ωB97M-V//ωB97X-D3(BJ) run on gas-phase dissociative electron attachment e⁻ + Zr(SiMe3)Cl3 → Zr(SiMe3)Cl2 + Cl⁻ (remark: not checked against measurements) finished: 0 K thermochemical limit for the reaction = 1.66 eV
harmonic transition-state theory on optB88-vdW//rev-vdW-DF2 run on elementary step SiI* + H* → HI* + Si* on tetragonal MoSi2(112) with Si termination (remark: the same calculation in rev-vdW-DF2 missed its lab check on barriers; the surface itself rearranges; only an estimate, as no saddle converged) finished: log10 of the forward rate constant in s⁻¹ at 200 °C, per site at unit coverages = -0.1, log10 of the forward rate constant in s⁻¹ at 300 °C, per site at unit coverages = 2.1, log10 of the forward rate constant in s⁻¹ at 400 °C, per site at unit coverages = 3.8